amorphous InGaZnO4, O atom (bonded to 1 In, 2 Ga and 1 Zn; 3.19 Å from the defect) at an O vacancy holding one H (charge -1; as H on metal; the missing O was bonded to 1 In, 1 Ga and 1 Zn; nearest metals In at 1.5 Å, Ga at 1.6 Å, Ga at 2.6 Å, Ga at 3.5 Å and Ga at 3.6 Å)
functional: LAK on r2SCAN geometries
remark: such values missed their lab check; a learned potential made the glass; the structure isn't a minimum in HSE06; metals trap two of the electrons, and in HSE06 such forms are almost never as stable as charge +1
quadrupole coupling C_Q of ¹⁷O: -1.89 MHz